Relaxed structures from a DFT study of Cu on Ga's site at the threading screw (c-type) dislocation in GaN (P63mc)

They can include metastable forms and reference structures, such as a clean host or a free molecule. Learned potentials proposed many of the starting structures, and made any amorphous part.

The defect in the dipole's cell (CuGa335N336, net moment 2 μB), relaxed in r2SCAN:
672
Lattice="17.5781 -19.2567 2.5678 20.6375 19.2567 -2.5087 0 0 10.3674" pbc="T T T"
N 15.384 13.312 -1.403
N 16.966 10.541 -1.342
N 23.314 10.561 -1.302
N 24.896 13.327 -1.288
N 20.139 10.554 -1.242
N 18.547 13.317 -1.183
N 21.722 13.324 -1.155
N 23.294 16.092 -0.984
Ga 13.751 8.706 -0.924
Ga 26.523 8.725 -0.887
N 20.121 16.086 -0.934
Ga 15.344 11.465 -0.811
Ga 15.345 5.954 -0.662
Ga 24.925 5.982 -0.678
Ga 16.94 8.709 -0.687
Ga 23.331 8.725 -0.667
Ga 24.926 11.475 -0.73
Ga 20.135 8.719 -0.598
Ga 18.535 11.463 -0.618
Ga 21.731 11.47 -0.594
Ga 16.936 14.215 -0.565
Ga 18.541 5.967 -0.511
Ga 21.734 5.978 -0.513
Ga 20.128 14.213 -0.452
Ga 23.322 14.221 -0.504
Ga 16.954 3.215 -0.329
Ga 20.144 3.226 -0.279
Ga 23.327 3.242 -0.345
N 4.248 3.241 -0.248
Ga 18.526 16.958 -0.218
Ga 21.707 16.964 -0.215
Ga 12.198 0.463 0.019
Ga 15.385 0.469 -0.01
Ga 18.569 0.472 0.002
Ga 21.74 0.483 0.011
Ga 24.886 0.513 -0.013
N 32.808 3.206 0.015
N 7.495 3.23 0.058
N 9.263 0.389 0.234
Ga 2.633 2.288 0.237
Ga 23.384 -2.265 0.378
Ga 5.828 2.287 0.354
Ga 34.462 2.261 0.4
N 28.258 -3.165 0.471
Ga 13.825 -2.282 0.48
N 9.052 5.951 0.499
N 31.23 5.961 0.478
Ga 26.569 -2.242 0.609
N 29.584 3.205 0.647
Ga 31.254 2.238 0.665
N 10.62 8.706 0.689
N 29.656 8.728 0.737
Ga 24.981 -5.018 0.775
N 8.948 -3.147 0.776
N 10.739 3.215 0.805
N 7.43 -5.927 0.92
Ga 12.243 -5.023 0.907
Ga 10.634 -2.243 0.937
Ga 9.051 2.386 0.871
Ga 7.394 5.033 0.871
Ga 32.871 5.014 0.856
N 28.067 5.96 0.931
N 12.222 5.947 0.967
N 13.793 8.701 1.032
Ga 10.65 -7.772 1.141
Ga 26.569 -7.781 1.071
Ga 8.986 7.781 1.144
N 26.487 8.728 1.069
N 15.392 11.445 1.143
Ga 28.157 -4.997 1.17
N 31.439 -3.105 1.178
N 24.9 11.495 1.225
N 5.814 -3.165 1.318
N 26.5 3.169 1.339
Ga 29.714 5.017 1.316
N 15.372 5.923 1.295
N 24.907 5.952 1.278
N 16.965 8.691 1.268
N 23.316 8.72 1.288
N 18.553 11.468 1.336
Ga 29.744 -7.779 1.432
Ga 9.063 -4.985 1.363
N 13.801 3.139 1.435
Ga 10.584 5.026 1.387
N 18.553 5.935 1.444
N 21.732 5.948 1.442
N 20.139 8.708 1.356
N 21.726 11.48 1.359
N 16.978 14.233 1.39
Ga 7.478 -7.772 1.499
N 34.537 -3.163 1.545
Ga 29.759 -2.19 1.508
Ga 12.164 7.79 1.53
Ga 28.116 7.799 1.545
N 20.138 14.238 1.501
N 23.309 14.252 1.45
Ga 31.342 -5.002 1.646
N 16.973 3.167 1.628
N 23.335 3.182 1.612
Ga 13.756 10.541 1.637
N 7.163 -0.371 1.665
N 28.267 0.358 1.707
N 20.155 3.18 1.677
Ga 26.523 10.564 1.717
N 18.547 16.994 1.736
N 21.713 17.002 1.74
Ga 5.876 -5.032 1.787
N 4.165 -0.391 1.81
Ga 28.134 2.293 1.837
Ga 26.532 5.052 1.815
Ga 15.346 7.786 1.835
Ga 24.932 7.808 1.848
Ga 15.369 13.259 1.831
Ga 7.397 -2.253 1.891
N 1.024 -0.409 1.864
N 36.07 -0.409 1.942
N 32.89 -0.35 1.9
N 15.414 0.396 1.946
Ga 13.752 5.03 1.864
Ga 16.948 10.531 1.889
Ga 23.334 10.559 1.928
Ga 24.929 13.317 1.939
N 12.251 0.291 1.974
N 18.589 0.419 1.958
N 21.776 0.426 1.968
N 24.979 0.414 1.951
Ga 18.543 7.794 1.995
Ga 21.738 7.805 2
Ga 20.138 10.549 1.989
Ga 18.54 13.29 2.046
N 29.545 -0.276 2.058
Ga 12.23 2.221 2.052
Ga 16.95 5.044 2.094
Ga 23.338 5.059 2.082
Ga 21.733 13.302 2.074
Ga 4.25 -2.28 2.192
Ga 32.932 -2.271 2.179
N 2.62 2.351 2.193
Ga 20.145 5.053 2.161
Ga 23.322 16.057 2.243
N 15.397 -16.029 2.316
N 18.61 -16.023 2.257
N 17.016 -2.336 2.276
N 20.208 -2.325 2.258
N 23.412 -2.322 2.337
Ga 8.806 0.345 2.309
Ga 15.381 2.29 2.315
Ga 24.942 2.313 2.28
N 5.806 2.38 2.304
Ga 20.128 16.041 2.295
N 13.836 -2.361 2.432
Ga 18.564 2.302 2.394
Ga 21.752 2.309 2.393
N 34.449 2.348 2.36
N 17.001 -13.29 2.506
N 20.212 -13.285 2.512
N 18.612 -5.071 2.482
N 21.81 -5.063 2.529
N 18.607 -10.549 2.606
N 17.009 -7.814 2.629
N 20.211 -7.807 2.614
N 15.417 -5.08 2.582
N 26.645 -2.339 2.586
Ga 2.602 0.462 2.596
Ga 5.718 0.474 2.587
N 13.788 -13.295 2.659
N 23.425 -13.289 2.69
N 15.401 -10.555 2.685
N 21.814 -10.546 2.682
N 23.412 -7.801 2.75
N 25.008 -5.051 2.73
Ga 17.005 -0.452 2.697
Ga 20.183 -0.444 2.699
Ga 23.371 -0.432 2.726
Ga 26.577 -0.429 2.744
Ga 34.491 0.45 2.717
Ga 37.658 0.454 2.68
Ga 31.381 0.55 2.717
N 31.233 2.426 2.654
Ga 17.016 -16.974 2.811
N 13.811 -7.817 2.795
Ga 13.846 -0.458 2.75
N 8.965 2.272 2.827
N 7.423 5.061 2.824
N 32.849 5.078 2.812
N 25.016 -10.551 2.911
N 12.199 -10.541 2.911
N 12.231 -5.091 2.86
N 10.679 -2.421 2.897
N 26.601 -7.799 3.027
Ga 18.615 -3.201 2.975
Ga 21.802 -3.19 3.009
Ga 4.203 3.213 2.978
Ga 15.418 -14.228 3.132
Ga 18.607 -14.222 3.063
Ga 21.794 -14.22 3.148
N 10.609 -7.773 3.099
N 28.199 -5.064 3.127
Ga 15.443 -3.21 3.064
Ga 10.717 -0.534 3.106
N 9.032 7.768 3.103
Ga 17.016 -11.472 3.239
Ga 20.202 -11.466 3.239
Ga 17.026 -5.961 3.201
Ga 20.207 -5.952 3.178
Ga 24.999 -3.169 3.18
Ga 32.879 3.201 3.238
Ga 15.429 -8.722 3.341
Ga 18.613 -8.713 3.255
Ga 21.796 -8.707 3.319
Ga 23.39 -5.943 3.304
N 9.01 -4.992 3.324
Ga 7.378 3.18 3.271
N 10.629 4.973 3.349
N 29.634 5.029 3.277
Ga 13.826 -11.473 3.39
Ga 23.384 -11.467 3.399
N 29.786 -7.798 3.388
Ga 13.852 -5.975 3.382
Ga 12.302 -3.24 3.363
Ga 24.975 -8.711 3.531
N 7.433 -7.756 3.456
N 29.935 -2.491 3.461
N 12.205 7.755 3.489
N 28.069 7.792 3.503
Ga 12.238 -8.707 3.571
Ga 26.557 -5.952 3.593
N 31.421 -5.083 3.608
N 13.79 10.533 3.593
Ga 10.651 -11.47 3.683
Ga 10.655 -5.935 3.726
N 5.845 -4.981 3.745
Ga 28.19 -3.236 3.684
Ga 8.98 5.927 3.723
Ga 31.291 5.943 3.704
N 26.488 10.562 3.673
N 7.428 -2.172 3.849
N 27.965 2.241 3.794
N 13.797 4.988 3.822
N 26.466 5.035 3.77
N 15.377 7.767 3.79
N 24.897 7.799 3.802
N 16.964 10.539 3.843
N 15.379 13.304 3.78
Ga 9.063 -8.697 3.902
Ga 28.152 -8.711 3.859
Ga 29.637 3.206 3.883
N 18.553 7.782 3.948
Ga 10.573 8.702 3.916
N 20.138 10.555 3.942
N 23.313 10.561 3.882
N 24.895 13.328 3.895
Ga 29.753 -5.965 4.008
Ga 9.079 -3.166 3.981
N 12.243 2.178 3.997
Ga 10.567 3.14 3.998
N 16.968 5.014 4.049
N 23.307 5.038 4.036
N 21.726 7.795 3.954
Ga 29.703 8.718 3.964
N 18.543 13.318 4
N 21.72 13.325 4.029
Ga 7.478 -5.932 4.147
N 32.995 -2.256 4.121
N 4.254 -2.233 4.148
Ga 29.737 -0.715 4.125
N 20.14 5.029 4.114
N 24.876 2.281 4.232
Ga 12.155 5.935 4.194
Ga 28.109 5.969 4.16
N 23.29 16.093 4.2
N 15.384 2.249 4.269
N 18.56 2.267 4.348
N 21.729 2.276 4.347
Ga 13.75 8.704 4.26
Ga 26.522 8.726 4.297
N 20.109 16.085 4.25
Ga 31.402 -3.309 4.383
Ga 15.343 11.461 4.379
Ga 5.896 -3.176 4.543
N 2.643 0.501 4.548
N 5.848 0.535 4.519
Ga 15.344 5.953 4.522
Ga 24.924 5.983 4.506
Ga 16.94 8.708 4.498
Ga 23.33 8.726 4.517
Ga 24.925 11.475 4.454
N 37.671 0.491 4.634
Ga 26.511 3.247 4.565
Ga 20.135 8.719 4.586
Ga 18.533 11.463 4.566
Ga 21.73 11.47 4.589
Ga 16.927 14.212 4.617
N 13.777 -0.508 4.707
N 16.978 -0.489 4.652
N 20.159 -0.481 4.653
N 23.316 -0.478 4.679
N 26.406 -0.478 4.705
N 31.31 0.405 4.668
N 34.49 0.481 4.67
Ga 13.744 3.202 4.658
Ga 18.541 5.966 4.673
Ga 21.733 5.979 4.671
Ga 20.124 14.213 4.733
Ga 23.32 14.221 4.68
N 17.007 -16.916 4.769
Ga 34.52 -3.226 4.771
Ga 23.326 3.243 4.839
N 18.599 -3.226 4.93
Ga 7.506 -0.403 4.903
Ga 28.013 0.502 4.923
N 4.248 3.24 4.936
Ga 16.953 3.215 4.855
Ga 20.144 3.226 4.904
N 18.605 -14.175 5.018
N 15.392 -3.232 5.021
N 21.803 -3.222 4.966
Ga 4.257 -0.449 5.044
Ga 18.505 16.954 4.963
Ga 21.7 16.964 4.969
N 15.406 -14.179 5.087
N 21.802 -14.166 5.101
N 20.211 -5.964 5.133
N 25.012 -3.218 5.139
Ga 1.056 -0.462 5.092
Ga 32.894 -0.517 5.116
N 10.464 -0.405 5.087
N 17.006 -11.442 5.192
N 20.208 -11.438 5.193
N 18.609 -8.703 5.208
N 17.005 -5.967 5.156
Ga 36.086 -0.476 5.168
Ga 12.197 0.463 5.202
Ga 15.384 0.469 5.174
Ga 18.568 0.472 5.186
Ga 21.738 0.484 5.195
Ga 24.881 0.514 5.171
N 7.495 3.23 5.242
N 32.811 3.207 5.199
N 13.804 -11.444 5.345
N 15.404 -8.706 5.296
N 21.814 -8.704 5.273
N 13.795 -5.964 5.339
N 23.416 -5.963 5.26
N 12.167 -3.206 5.327
N 23.411 -11.449 5.354
N 9.263 0.389 5.418
Ga 2.633 2.288 5.42
Ga 15.421 -16.057 5.543
Ga 18.603 -16.05 5.485
N 12.198 -8.704 5.527
N 25.014 -8.717 5.488
Ga 17.006 -2.283 5.505
Ga 20.193 -2.278 5.485
Ga 5.828 2.287 5.538
N 10.607 -11.466 5.64
N 26.614 -5.958 5.552
N 28.24 -3.175 5.641
Ga 23.379 -2.265 5.561
Ga 34.461 2.258 5.583
Ga 17.013 -13.301 5.736
Ga 20.195 -13.295 5.741
N 10.59 -5.936 5.686
Ga 18.609 -5.035 5.711
Ga 13.824 -2.282 5.664
N 9.052 5.95 5.682
N 31.23 5.96 5.663
Ga 18.607 -10.544 5.836
N 28.197 -8.726 5.816
Ga 20.203 -7.787 5.844
Ga 15.425 -5.038 5.813
Ga 21.796 -5.029 5.758
Ga 26.557 -2.245 5.788
Ga 31.258 2.23 5.84
N 29.585 3.198 5.831
Ga 13.833 -13.302 5.886
Ga 23.378 -13.301 5.916
Ga 15.423 -10.548 5.915
Ga 21.793 -10.543 5.911
N 9.02 -8.702 5.859
Ga 17.018 -7.791 5.859
N 10.618 8.704 5.872
N 29.657 8.727 5.92
Ga 13.832 -7.792 6.025
Ga 23.389 -7.786 5.978
N 29.784 -5.955 5.962
Ga 24.976 -5.019 5.958
N 8.947 -3.146 5.96
N 10.739 3.215 5.989
Ga 32.871 5.013 6.041
Ga 24.979 -10.553 6.139
Ga 12.238 -10.546 6.139
N 7.429 -5.927 6.104
Ga 12.243 -5.023 6.091
Ga 10.633 -2.243 6.121
Ga 9.051 2.386 6.055
Ga 7.394 5.032 6.055
N 28.068 5.958 6.115
N 12.222 5.948 6.151
N 13.793 8.704 6.216
Ga 10.65 -7.771 6.325
Ga 26.566 -7.784 6.254
N 31.373 -3.17 6.31
Ga 8.985 7.779 6.328
N 26.488 8.728 6.252
N 15.387 11.459 6.332
Ga 28.145 -5.006 6.351
N 24.9 11.494 6.409
Ga 9.062 -4.985 6.547
N 5.813 -3.165 6.502
N 26.505 3.164 6.524
Ga 29.715 5.013 6.498
N 15.372 5.925 6.479
N 24.908 5.95 6.462
N 16.963 8.696 6.452
N 20.139 8.709 6.54
N 23.316 8.719 6.472
N 18.552 11.47 6.52
N 21.726 11.48 6.543
Ga 29.737 -7.786 6.618
N 13.801 3.139 6.619
Ga 10.584 5.026 6.571
N 18.552 5.937 6.628
N 21.732 5.948 6.626
N 16.974 14.237 6.571
N 23.309 14.252 6.634
Ga 7.477 -7.772 6.683
N 34.496 -3.162 6.733
Ga 29.722 -2.226 6.683
Ga 12.164 7.791 6.714
Ga 28.116 7.798 6.729
N 20.137 14.238 6.686
Ga 31.314 -5.038 6.845
N 7.162 -0.371 6.849
N 16.973 3.168 6.812
N 23.336 3.181 6.796
Ga 13.754 10.547 6.819
N 28.267 0.34 6.911
N 20.155 3.181 6.861
Ga 26.523 10.563 6.9
N 18.552 16.997 6.915
N 21.715 17.002 6.923
Ga 5.875 -5.032 6.97
N 1.021 -0.41 7.047
N 4.163 -0.391 6.994
Ga 28.137 2.284 7.026
Ga 13.752 5.031 7.048
Ga 26.534 5.049 6.998
Ga 15.346 7.788 7.018
Ga 24.932 7.807 7.031
Ga 15.346 13.292 7.009
Ga 7.395 -2.253 7.074
N 32.867 -0.397 7.09
N 36.063 -0.413 7.125
N 15.414 0.396 7.13
N 18.589 0.42 7.142
N 24.981 0.41 7.136
Ga 16.944 10.539 7.072
Ga 23.333 10.558 7.112
Ga 24.928 13.317 7.123
N 29.553 -0.296 7.216
N 12.251 0.291 7.158
N 21.776 0.426 7.152
Ga 12.231 2.221 7.236
Ga 18.542 7.796 7.178
Ga 21.738 7.805 7.184
Ga 20.137 10.55 7.172
Ga 18.535 13.292 7.229
Ga 16.949 5.045 7.278
Ga 20.145 5.053 7.344
Ga 23.339 5.058 7.266
Ga 21.732 13.302 7.257
N 18.61 -16.023 7.441
Ga 4.247 -2.28 7.376
N 20.206 -2.325 7.442
Ga 32.855 -2.325 7.398
N 2.619 2.351 7.377
Ga 23.323 16.057 7.426
N 15.397 -16.03 7.5
N 17.015 -2.336 7.459
N 23.407 -2.323 7.52
Ga 8.805 0.345 7.493
Ga 15.381 2.29 7.498
Ga 24.943 2.311 7.464
N 34.442 2.335 7.541
N 5.805 2.38 7.488
Ga 20.129 16.042 7.476
N 13.836 -2.361 7.615
Ga 18.564 2.302 7.578
Ga 21.752 2.309 7.577
N 17 -13.29 7.691
N 20.211 -13.285 7.695
N 18.611 -5.071 7.666
N 21.808 -5.063 7.712
N 13.789 -13.295 7.843
N 18.607 -10.549 7.79
N 17.009 -7.814 7.813
N 20.21 -7.807 7.797
N 15.417 -5.08 7.766
N 26.632 -2.346 7.764
Ga 2.6 0.461 7.779
Ga 5.717 0.474 7.771
N 31.233 2.411 7.832
N 23.424 -13.29 7.874
N 15.401 -10.555 7.869
N 21.814 -10.547 7.865
N 23.41 -7.802 7.933
N 25.002 -5.053 7.914
Ga 13.845 -0.458 7.934
Ga 17.005 -0.452 7.881
Ga 20.183 -0.444 7.883
Ga 23.371 -0.434 7.909
Ga 26.574 -0.44 7.934
Ga 34.477 0.432 7.895
Ga 31.368 0.535 7.9
Ga 37.653 0.45 7.864
Ga 17.016 -16.975 7.996
N 13.811 -7.817 7.979
N 12.231 -5.091 8.043
N 8.965 2.272 8.011
N 7.423 5.061 8.008
N 32.848 5.072 7.997
N 25.014 -10.552 8.095
N 12.199 -10.541 8.095
N 10.679 -2.421 8.081
Ga 18.607 -14.222 8.247
N 26.597 -7.802 8.21
Ga 15.443 -3.21 8.248
Ga 18.614 -3.201 8.158
Ga 21.799 -3.19 8.193
Ga 4.202 3.213 8.162
Ga 15.417 -14.23 8.316
Ga 21.793 -14.22 8.331
N 10.609 -7.773 8.283
N 28.185 -5.071 8.309
Ga 10.717 -0.534 8.289
N 9.033 7.769 8.287
Ga 17.015 -11.473 8.423
Ga 20.201 -11.466 8.423
Ga 18.612 -8.713 8.439
Ga 17.026 -5.962 8.385
Ga 20.206 -5.952 8.362
Ga 24.993 -3.172 8.364
Ga 32.876 3.192 8.419
Ga 15.429 -8.722 8.525
Ga 21.795 -8.708 8.503
Ga 23.386 -5.944 8.488
N 9.01 -4.992 8.508
Ga 12.302 -3.24 8.547
Ga 7.378 3.181 8.454
N 10.629 4.974 8.533
N 29.636 5.027 8.459
Ga 13.827 -11.474 8.574
Ga 23.384 -11.468 8.583
N 7.433 -7.757 8.64
N 29.777 -7.799 8.575
Ga 13.852 -5.975 8.566
N 29.909 -2.519 8.605
Ga 24.972 -8.713 8.715
N 12.206 7.756 8.672
N 28.07 7.791 8.686
Ga 12.238 -8.707 8.754
Ga 26.549 -5.957 8.778
N 31.387 -5.097 8.765
N 13.793 10.534 8.776
Ga 10.65 -11.472 8.867
Ga 10.655 -5.935 8.91
N 5.845 -4.982 8.929
Ga 28.178 -3.248 8.873
Ga 8.981 5.928 8.907
Ga 31.291 5.942 8.887
N 26.489 10.561 8.856
Ga 28.148 -8.713 9.044
N 7.429 -2.172 9.033
N 27.97 2.238 8.981
N 13.797 4.989 9.006
N 26.467 5.033 8.953
N 15.378 7.768 8.974
N 24.898 7.798 8.986
Ga 9.063 -8.698 9.086
Ga 29.64 3.206 9.067
N 18.553 7.783 9.132
N 21.726 7.795 9.137
Ga 10.575 8.704 9.1
Ga 29.703 8.717 9.147
Ga 29.743 -5.958 9.198
Ga 9.079 -3.166 9.164
N 12.243 2.179 9.18
Ga 10.567 3.141 9.182
N 16.968 5.014 9.233
N 23.308 5.037 9.219
Ga 7.478 -5.932 9.331
N 4.255 -2.233 9.332
Ga 29.762 -0.761 9.328
N 20.141 5.029 9.298
Ga 28.11 5.968 9.343
N 33.006 -2.235 9.353
N 24.878 2.279 9.415
Ga 12.155 5.936 9.378
N 15.384 2.249 9.452
N 18.56 2.266 9.532
N 21.73 2.276 9.531
Cu 31.39 -3.313 9.595
Ga 5.896 -3.177 9.726
N 2.644 0.501 9.732
N 5.848 0.535 9.703
Ga 26.512 3.245 9.749
N 16.978 -0.489 9.836
N 20.161 -0.481 9.837
N 34.496 0.49 9.847
N 37.672 0.492 9.818
Ga 13.744 3.202 9.841
N 13.777 -0.507 9.891
N 23.32 -0.478 9.862
N 26.414 -0.48 9.894
N 31.299 0.401 9.855
N 17.005 -16.919 9.953
Ga 34.524 -3.226 9.959
N 18.6 -3.226 10.114
Ga 7.506 -0.403 10.087
Ga 28.028 0.498 10.091
N 18.604 -14.176 10.201
N 15.393 -3.232 10.205
N 21.806 -3.222 10.15
Ga 4.257 -0.449 10.227
N 15.404 -14.184 10.271
N 21.801 -14.166 10.285
N 17.005 -5.968 10.34
N 20.212 -5.964 10.317
N 25.021 -3.216 10.326
Ga 1.056 -0.461 10.276
Ga 32.897 -0.499 10.304
Ga 36.085 -0.474 10.35
N 10.465 -0.405 10.27
N 17.005 -11.444 10.376
N 20.208 -11.438 10.376
N 18.609 -8.704 10.392
N 23.42 -5.962 10.445
N 13.803 -11.447 10.529
N 23.411 -11.448 10.538
N 15.404 -8.707 10.48
N 21.815 -8.704 10.457
N 13.796 -5.964 10.523
N 12.167 -3.206 10.51
Ga 15.415 -16.064 10.725
Ga 18.601 -16.051 10.669
N 12.198 -8.704 10.711
N 25.016 -8.716 10.672
N 26.622 -5.955 10.738
Ga 17.007 -2.283 10.688
Ga 20.195 -2.278 10.669
N 10.608 -11.467 10.824
Ga 17.011 -13.304 10.919
Ga 20.194 -13.296 10.924
N 10.591 -5.936 10.87
Ga 18.61 -5.035 10.895
Ga 21.798 -5.029 10.942
Ga 18.607 -10.545 11.02
N 9.02 -8.702 11.042
N 28.201 -8.722 11.002
Ga 17.018 -7.792 11.043
Ga 20.204 -7.787 11.027
Ga 15.425 -5.038 10.996
Ga 13.832 -13.305 11.069
Ga 23.378 -13.301 11.1
Ga 15.423 -10.549 11.099
Ga 21.793 -10.542 11.094
Ga 13.832 -7.792 11.209
Ga 23.39 -7.786 11.162
N 29.801 -5.941 11.159
Ga 24.979 -10.552 11.323
Ga 12.238 -10.547 11.322
